DFT results

We ran r2SCAN+rVV10 on Co(CO)3(NO) on fluorinated monoclinic HfO2(-111) with 18.3 F/nm² (coverage 0.76 per nm², intact) (remark: the surface is metastable, as it has a lower form) and found that its shortest nonbonded O···Hf distance between adsorbate O and surface Hf is 3.54 Å.